With r2SCAN+rVV10, we obtain for F18P2SrXe3 (C2/m) an energy of formation of -2.3 eV/atom.

Calculations on Cu4Sb4Sr3 (Immm) with DFT-r2SCAN yield an energy of formation of -0.6 eV/atom.

With r2SCAN+rVV10, we obtain for AuCsSSe2 (C2/c) an energy of formation of -0.5 eV/atom.

Calculations on AlMg3Rh4Y16 (R3m) with DFT-r2SCAN yield an energy of formation of -0.4 eV/atom.

With DFT-r2SCAN, we obtain for Hf3V4Fe2 (P-1) an energy of formation of -0.1 eV/atom.

Calculations on Al3CaPt2 (P6/mmm) with DFT-r2SCAN yield an energy of formation of -1.0 eV/atom.

Calculations on GeTe2Y3 (P-3m1) with r2SCAN+rVV10 yield an energy of formation of -1.5 eV/atom.

With DFT-r2SCAN, we obtain for Cu2LaScSn2 (P-3m1) an energy of formation of -0.6 eV/atom.

With DFT-r2SCAN, we obtain for Ag3GaSc4 (R-3m) an energy of formation of -0.4 eV/atom.

With r2SCAN+rVV10, we obtain for Ba6SbPo2I3 (C2/m) an energy of formation of -1.7 eV/atom.

With r2SCAN+rVV10, we obtain for TbBrCl2 (C2/m) an energy of formation of -2.5 eV/atom.

Calculations on Fe2GaIr (P4/mmm) with DFT-r2SCAN yield an energy of formation of -0.2 eV/atom.

Calculations on K3Hg2SbO6 (C2/m) with DFT-r2SCAN yield an energy of formation of -1.3 eV/atom.

With r2SCAN+rVV10, we obtain for PuRb2Te4Zr (P2/m) an energy of formation of -1.3 eV/atom.

With DFT-r2SCAN, we obtain for CuMg3Sn2Y3 (P-62m) an energy of formation of -0.6 eV/atom.

With DFT-r2SCAN, we obtain for CeCsF5 (Immm) an energy of formation of -3.7 eV/atom.

Calculations on As3Sb4 (R-3m) with r2SCAN+rVV10 yield an energy of formation of 0.0 eV/atom.

Calculations on Br4FeMn (C2/m) with r2SCAN+U+rVV10 yield an energy of formation of -1.0 eV/atom.

Calculations on KLaAu2Bi2 (P-3m1) with r2SCAN+rVV10 yield an energy of formation of -0.7 eV/atom.

Calculations on Ca3Ag2Zn (Cmmm) with DFT-r2SCAN yield an energy of formation of -0.3 eV/atom.

With DFT-r2SCAN, we obtain for CaF4Gd2S2 (I4/mmm) an energy of formation of -3.6 eV/atom.

Calculations on Mg2AgSn2 (Cmmm) with DFT-r2SCAN yield an energy of formation of -0.1 eV/atom.

Calculations on NiRuTa6 (Pm-3) with DFT-r2SCAN yield an energy of formation of -0.2 eV/atom.

Calculations on In13Mg11 (Cmmm) with DFT-r2SCAN yield an energy of formation of -0.1 eV/atom.